compound	symmetry	case	method	result
AgSbS₂ (silver antimony sulfide)	P4mm	(100) surface plane, slab thickness = 5.5 Å	r2SCAN meta-GGA	CBM depth below vacuum 4.1 eV
CsBaIrH6	F-43m	neutral Cs vacancy, 72-atom cell	r2SCAN meta-GGA	total spin magnetic moment of the cell 1 μ_B; highest spin moment of any atom 0.147 μ_B
(001)-oriented Sc₂TiNbGe₂ surface	P4̄m2	slab thickness = 22.0 Å	r2SCAN+SOC	E_vac − EF 2.8 eV
(010)-oriented Al₂BAs₃ surface	Imm2	slab thickness = 22.8 Å	HSE12	CBM depth below vacuum 3.7 eV